First-principles data

Calculations on Lu$_{12}$AuTa$_{3}$O$_{28}$ (P$\bar{1}$) with r2SCANh yield a calculated band gap with spin-orbit coupling of 2.43 eV, a density of 9.90 g/cm³ and an energy above competing phases of 32 meV/atom.
With r2SCAN+rVV10, we obtain for the (001) surface of Cs4MgCd5Te8 (I222) an ionization potential of 3.23 eV.
Calculations on PtAlSi (Cmce) with r2SCAN yield a bulk modulus of 170 GPa.
Calculations on Sc$_{3}$O$_{4}$ (Cmcm) with r2SCAN yield a density of 4.26 g/cm³, an energy above competing phases of 54 meV/atom, a cohesive energy of 6.97 eV/atom and a states at Fermi level of 0.20 per eV per atom.
Calculations on Ca$_{7}$Al (Fm$\bar{3}$m) with r2SCAN yield a density of 1.69 g/cm³, an energy above competing phases of 144 meV/atom, a cohesive energy of 2.22 eV/atom and a states at Fermi level of 0.96 per eV per atom.
With r2SCAN, we obtain for the (213) face of Pt$_{3}$Sn (I4/mmm) a work function of 5.05 eV.
With HSE06, we obtain for OsSeS (P2$_{1}$3) a calculated band gap of 0.62 eV.
Calculations on the (100) face of Cr23C6-type Co$_{23}$B$_{6}$ with r2SCAN yield a surface energy of 2.71 J/m2.
With PBEsol, we obtain for ordered Hf$_{0.5}$Ti$_{0.5}$Fe (P4/mmm) a density of 10.26 g/cm³, an energy above competing phases of 44 meV/atom and a states at Fermi level of 0.33 per eV per atom.
With HSE06+D3, we obtain for LuBiO4 (C2/c) a volume of 12.4 Å³/atom.
With RPBE, we obtain for the (001) surface of TmFe2Si2 (I4/mmm) (remark: relaxed again to a c axis 8% shorter than its try's) an adsorption energy of H by RPBE of -0.20 eV, an adsorption energy of CH3 by RPBE of 0.48 eV and an adsorption energy of H less that of CH3 by RPBE of -0.68 eV.
Calculations on CuZnBeGaS$_{4}$ (P222$_{1}$) with r2SCAN+rVV10 yield a volume of 17.5 Å³/atom.
With r2SCAN, we obtain for the neutral $\mathrm{Va_{N}}$ defect in Zr$_{36}$In$_{18}$N$_{19}$ (P3m1) (in the nitrogen-rich limit) a formation energy of -0.07 eV.
Calculations on Ir$_{2}$Ga$_{2}$Al (I4/mmm) with r2SCAN (remark: the magnetic order is undecided) yield a magnetic moment of 0.16 μB/atom.
With r2SCAN, we obtain for Na$_{4}$CuCl$_{5}$ (P3m1) a density of 2.56 g/cm³, an energy above competing phases of 43 meV/atom and a cohesive energy of 3.23 eV/atom.
Calculations on Mg$_{19}$Cd$_{5}$Te$_{23}$ (Amm2) with a fit to the RPA's screening (on r2SCAN's bands) yield an inverse range of the screening of 1.09 Å⁻¹.
With r2SCAN+rVV10, we obtain for Cd2P3Cl (C2/c) a magnetic moment of 0.00 μB/atom.
With r2SCAN+U, we obtain for CuNiAsO$_{4}$ (Cmcm) a shear modulus of 54 GPa and a Young's modulus of 144 GPa.
With r2SCAN+rVV10, we obtain for AgBi$_{2}$Te$_{4}$ (P$\bar{3}$m1) a bulk modulus of 31 GPa.
With r2SCAN+rVV10, we obtain for Ag$_{2}$SnTe$_{3}$ (Imm2) a magnetic moment of 0.00 μB/atom.
Calculations on HfZr$_{3}$SnB$_{2}$N$_{2}$ (P6$_{3}$mc) with PBEsol yield a formation energy of -1.34 eV/atom.
Calculations on Y$_{9}$Hf$_{10}$N$_{20}$ (P$\bar{3}$m1) with r2SCAN yield a bulk modulus of 201 GPa.
With HSE06, we obtain for NaBiTe2 (Fd-3m) a calculated least direct gap of 1.99 eV and a calculated band gap with spin-orbit coupling of 0.94 eV.
Calculations on the (107) face of Cu$_{4}$Zn (I4/mmm) with r2SCAN+rVV10 yield a surface energy of 1.80 J/m2.
Calculations on the (20$\bar{2}$1) face of K$_{2}$Hg (P6$_{3}$/mmc) with r2SCAN+rVV10 yield a surface energy of 0.08 J/m2.
Calculations on La$_{2}$Ti$_{2}$SiO$_{9}$ (C2/m) with a search for surface states (r2SCAN) (remark: may differ on a face or cut of like energy) yield a calculated reach of empty surface states into the gap of 0.00 eV, a calculated reach of filled surface states into the gap of 0.36 eV and a calculated part of the gap that surface states fill of 0.36 eV.
With r2SCAN, we obtain for K2C2O4·H2O (C2/c) a bulk modulus of 27 GPa.
With r2SCAN, we obtain for Ba$_{2}$SnAs$_{4}$ (I$\bar{4}$2d) (elements: metals) an energy of the cheapest swap of two unlike atoms of 1.07 eV.
Calculations on KNi$_{2}$AlO$_{6}$ (P6$_{3}$/m) with r2SCAN+U yield a bulk modulus of 76 GPa.
With HSE06, we obtain for SrLa$_{2}$O$_{4}$ (Fd$\bar{3}$m) a calculated least direct gap of 5.14 eV.
Calculations on CrHf$_{2}$N$_{4}$ (P6$_{3}$/mmc) with r2SCAN yield a bulk modulus of 211 GPa.
Calculations on ZrSi2N4 (P-3m1) with HSE06 yield a calculated least direct gap of 2.33 eV and a calculated band gap with spin-orbit coupling of 1.93 eV.